First-principles data

| Compound | Symmetry | Method | Result |
|---|---|---|---|
| Rb3KNa2Bi2 | P3m1 | r2SCAN+rVV10 | shortest Na–Bi distance 3.33 Å; shortest K–Na distance 3.78 Å; shortest Rb–K distance 3.79 Å; shortest Rb–Bi distance 3.81 Å; Rb–Rb nearest-neighbor distance 3.82 Å |
| KCa2(HPO4)(H2PO4)3·2H2O | P1 | r²SCAN | shortest H–O distance 0.97 Å; shortest P–O distance 1.50 Å; shortest Ca–O distance 2.30 Å; shortest K–O distance 2.66 Å |
| Na5SiP3 | P2_1/c | r²SCAN | shortest Si–P distance 2.26 Å; shortest Na–P distance 2.84 Å |
| Zr6AuIn | Pm-3 | r²SCAN | Zr–Zr nearest-neighbor distance 2.73 Å; shortest Zr–Au distance 3.10 Å; shortest Zr–In distance 3.12 Å |
| RhZn2 | Pnma | r²SCAN | shortest Rh–Zn distance 2.57 Å |
| KLi2Br3 | Immm | r2SCAN+rVV10 | shortest Li–Br distance 2.55 Å; shortest K–Br distance 3.37 Å |
| RbNaPuS3 | P2_1/m | r2SCAN+rVV10 | shortest Pu–S distance 2.55 Å; shortest Na–S distance 2.79 Å; shortest Rb–S distance 3.19 Å |
| C6H11N2O4P | C222_1 | r2SCAN+rVV10 | shortest H–N distance 1.02 Å; shortest C–H distance 1.09 Å; shortest C–O distance 1.22 Å; shortest H–P distance 1.40 Å |
| Ca3BrCl5 | Cmmm | r2SCAN+rVV10 | shortest Ca–Cl distance 2.71 Å; shortest Ca–Br distance 2.85 Å |
| YCu2GaSi | I4mm | r²SCAN | shortest Cu–Si distance 2.35 Å; shortest Ga–Si distance 2.42 Å; shortest Y–Si distance 3.09 Å |
| Zr | P6_3/mmc | r²SCAN | Zr–Zr nearest-neighbor distance 3.20 Å |
| Cr4MnRh15 | P4/mmm | r²SCAN | shortest Cr–Rh distance 2.66 Å; shortest Mn–Rh distance 2.68 Å |
| Bi2MnS4 | Fd-3m | r2SCAN+rVV10 | shortest Mn–S distance 2.42 Å; shortest Bi–S distance 2.81 Å |
| Tl2PdI2Cl2 | Pmm2 | r2SCAN+rVV10 | shortest Pd–Cl distance 2.37 Å; shortest Pd–I distance 2.59 Å; shortest Tl–Cl distance 3.23 Å |
| NiScIO6 | P-31c | r²SCAN | shortest I–O distance 1.89 Å; shortest Sc–O distance 2.10 Å; shortest Ni–O distance 2.14 Å |
| Ti4W2Ga3C3 | C2/c | r²SCAN | shortest W–C distance 2.05 Å; shortest Ti–C distance 2.10 Å; shortest W–Ga distance 2.75 Å |
| Tl3Bi3TiS8 | R-3m | r2SCAN+rVV10 | shortest Ti–S distance 2.49 Å; shortest Bi–S distance 2.79 Å; shortest Tl–S distance 3.11 Å |
| Cs2ThBr5Cl | I4mm | r2SCAN+rVV10 | shortest Th–Cl distance 2.66 Å; shortest Th–Br distance 2.83 Å; shortest Cs–Br distance 3.89 Å |
| K3Er3ZrS8 | R-3m | r2SCAN+rVV10 | shortest Zr–S distance 2.60 Å; shortest Er–S distance 2.70 Å; shortest K–S distance 3.15 Å |
| Y3Cu2Al7 | R-3m | r²SCAN | shortest Cu–Al distance 2.51 Å; Al–Al nearest-neighbor distance 2.69 Å; shortest Y–Cu distance 3.16 Å; shortest Y–Al distance 3.18 Å |
| Lu6IO12 | R-3 | r²SCAN | shortest I–O distance 2.01 Å; shortest Lu–O distance 2.15 Å |
| LaAs5 | P2_1/m | r²SCAN | As–As nearest-neighbor distance 2.42 Å; shortest La–As distance 3.08 Å |
| Mg2ZrZn | Pmmm | r²SCAN | Mg–Mg nearest-neighbor distance 2.95 Å; shortest Zr–Zn distance 2.95 Å |
| Rb4CdPu3O12 | Im-3m | r2SCAN+U | shortest Pu–O distance 1.94 Å; shortest Cd–O distance 2.36 Å; shortest Rb–O distance 3.03 Å |